Calculated properties

Task: estimate the r2SCAN result for CsLiSeO4 (F-43m).
Answer: formation energy -1.56 eV per atom

Task: estimate the r2SCAN result for Al1 Ti1 (I41/amd).
Answer: lattice constant a 3.842 Å, lattice constant c 8.791 Å, density 3.832 g/cm³, mean distance to the nearest neighbour 2.716 Å and shortest distance between two atoms 2.716 Å
In experiments on Al1 Ti1 (P4/mmm), the density is 3.8 g/cm³ (given as specific gravity).

Q: What does HSE06 give for Fe incorporated on the Ti sublattice in Hf3 N7 Ti2 Zr2 (C2/m) (16.7% Fe doping)?
A: The density of states within about 0.4 eV of the Fermi level is 0.252 states/eV per atom, the spin polarisation near the Fermi level is -1.74 %, the net spin moment of the cell is 4.321 μB and the largest spin moment on one atom is 3.384 μB.

Q: What does r2SCAN give for Fe substituting for Co (site 2 of 2) in Co2Pt4AuCu (P4mm) (25% Fe)?
A: The density of states within about 0.4 eV of the Fermi level is 0.660 states/eV per atom, the spin polarisation near the Fermi level is -36.22 %, the net spin moment of the cell is 11.62 μB and the largest spin moment on one atom is 3.345 μB.

Q: What does r2SCAN0 give for Nb incorporated on the Si sublattice in low quartz (SiO2) (sublattice concentration 1/9) (remark: doubtful: differences from other cells or methods may come from unequal k-meshes, smearings or other settings)?
A: The largest spin moment on one atom is 0.724 μB.

Task: estimate the PET-OMat-S (machine-learned potential) result for the hexagonal U2N3 (0001) surface (film 11.3 angstroms in thickness).
Answer: surface energy 1.07 J/m²

Q: What does r2SCAN+SOC give for the Ca2 Cu1 La1 (110) surface (P4mm) (film 10.2 angstroms in thickness) (remark: doubtful: it includes the strain energy of another functional's geometry)?
A: The surface energy is 0.61 J/m².

Task: estimate the r2SCAN+D3(BJ) result for a neutral S vacancy defect (site 2 of 5) in S5 Se3 Ta1 W3 (P1) (supercell size: 24 atoms) (remark: doubtful: the average over energy may be far from the value at the Fermi level itself, and can even change the other way).
Answer: density of states within about 0.4 eV of the Fermi level 0.143 states/eV per atom

Task: estimate the PBEsol result for O incorporated on the N sublattice in antiferroelectric NaCN (Pmmn) (sublattice concentration 1/16).
Answer: net spin moment of the cell 1 μB and largest spin moment on one atom 0.174 μB

Task: estimate the MACE-MPA-0 (machine-learned potential) result for the (100) surface of CoPtNi2 (I-4m2) (7.2 Å film).
Answer: surface energy 2.23 J/m²

Task: estimate the PET-OMat-S+D3(BJ) (machine-learned potential) result for ZrIBr (Cm).
Answer: volume 28.6 Å³ per atom

Q: What does r2SCAN give for the Cu1 F3 Na1 (001) surface (Pnma) (film 10.7 angstroms in thickness) (remark: doubtful: the cells may differ in a second way, such as a distortion that only some of them made, so their differences needn't come from the stated change)?
A: The surface energy is 0.43 J/m².

Task: estimate the r2SCAN+D4 result for a neutral As vacancy defect (site 3 of 4) in Al3 As2 Sb1 (Pm) (48-atom supercell, elemental reference states) (remark: doubtful: it includes the strain energy of another functional's geometry).
Answer: formation energy 4.57 eV

Task: estimate the PBEsol result for AuCuS4 (P2/c).
Answer: formation energy -0.11 eV per atom

Q: What does PBEsol give for a neutral Ag-on-Al antisite in Ag1 Al1 Au1 Y1 (F-43m) (supercell size: 32 atoms)?
A: The density of states within about 0.4 eV of the Fermi level is 0.417 states/eV per atom.

Task: estimate the PBEsol result for Al1 Cr4 Te8 (F-43m) (remark: without LO-TO splitting).
Answer: highest zone-center phonon 299 cm⁻¹